Simulation summary

According to r2SCAN+rVV10, the (10-11) facet of Li2TiCl6 [P-31m] has a surface energy σ of 0.2 J m⁻². At the PBE level, the (110) facet of B2 HfOs shows a surface energy σ of 2.6 J m⁻². At the r2SCAN level, the (051) facet of CaAu12Pb3Bi2 [Imm2] shows a surface energy σ of 0.7 J m⁻². According to r2SCAN, the (0001) facet of LiThCu2P2 [P-3m1] has a surface energy σ of 0.5 J m⁻². At the PBE level, the (10-14) facet of KScS2 [R-3m] shows a surface energy σ of 0.3 J m⁻². According to r2SCAN, the (11-21) facet of BaPt5 [P6/mmm] has a surface energy σ of 1.5 J m⁻². According to r2SCAN, the (10-10) facet of ScBe5 [P6/mmm] has a surface energy σ of 2.3 J m⁻². At the r2SCAN level, the (0001) facet of LaMgSi [P63/mmc] shows a surface energy σ of 0.9 J m⁻². According to PBE, the (0001) facet of NaW4P5 [P63/mmc] (another cut) has a surface energy σ of 1.1 J m⁻². At the r2SCAN level, the (112) facet of NiPtGe [P4/nmm] (no spin) shows a surface energy σ of 1.3 J m⁻². At the r2SCAN level, the (41-50) facet of Er3Pt4 [R-3] shows a surface energy σ of 1.4 J m⁻². According to PBE, the (111) surface of NbPt [Cmcm] has a surface energy σ of 1.9 J m⁻².